Calculated properties

LDA predicts that germanium (111) surface strained by −2% with chlorine, fluorine and nitrogen each occupying a third of the sites (remark: counted from the hydrogen-terminated face) has an added surface stress of 3.98 N/m.